Calculations on CrO (space group P4_2/mmc) (-0.8% biaxial strain in the (001) plane) with DFT-PBEsol yield a unit-cell edge length a of 2.802 angstrom, a cell length c of 5.469 angstrom, a mass per unit volume of 5.260 g/cm^3, an average nearest-neighbor distance ⟨dNN⟩ of 1.958 angstrom, a minimum first-shell coordination distance d_min of O of 1.958 angstrom and a longest O bond length in the first coordination shell of 1.958 angstrom.